{"formula": "amorphous InGaZnO4 with an areal OH density of 6.9 groups/nm²", "case": "reaction O-Si(SiCl3)Cl2* + H2O → O-Si(SiCl3)Cl(OH)* + HCl (co-reactant's ligand exchange; following O-H* + Si2Cl6 → O-Si(SiCl3)Cl2* + HCl; the grafted Si is bonded to one O of the surface; SiCl3 = trichlorosilyl), periodic surface cell, 1.16 nm²", "xc": "HSE06-D3(BJ)//r²SCAN+rVV10", "remark": "not checked against measurements; one patch of a glass that a learned potential made", "pre-reaction adsorption energy, negative when bound [eV]": -0.64, "reaction energy from separated reactants to separated products [eV]": -0.04, "ΔE_rxn from the separated reactants to the separated products, at the most favourable site found [eV]": -0.30, "product-complex energy relative to the separated reactants (products adsorbed, not yet desorbed) [eV]": -0.44, "E_des of the gaseous product [eV]": 0.40}
{"formula": "amorphous SiO2 with 4.1 OH per nm²", "case": "etch step (*O)2SiF2 + PF3(g) → (*O)SiF3 + *OPF2 (PF3 breaking the Si-O back bond; once the site has reacted with 1 HF), at the Si that starts bonded to F at 1.57, F at 1.58, O at 1.60 and O at 1.61 Å, whose 1.61 Å bond breaks, 1.45 nm² cell", "xc": "r²SCAN+rVV10", "remark": "one patch of a glass that a learned potential made; one site of one small amorphous model; the surface is metastable, as it has a lower form", "zero-point contribution to the activation barrier measured from the adsorbed reactant [eV]": -0.01, "ΔE_ZPE of the transition state vs. separated reactants [eV]": 0.01, "ZPE correction to the reactant adsorption energy [eV]": 0.02, "ZPE(product) − ZPE(separated reactants) [eV]": 0.02}
{"formula": "Ru (0001), bare", "case": "tricarbonyl(2,3-dimethylbutadiene)ruthenium adsorbed on a full inhibitor layer of butylphosphonic acid (bound by BuPO3H2 → PC4H10O3* + ½ H2; 5.7 per nm²), supercell area 1.57 nm², p_gas = 10 Pa", "xc": "transition-state theory on optB88-vdW//r²SCAN+rVV10", "remark": "not checked against measurements; the reference layer relaxed to a lower form; with estimated vibrations", "log10 of the equilibrium fractional coverage by the intact molecule at 250 °C, ignoring reactions": -7.8}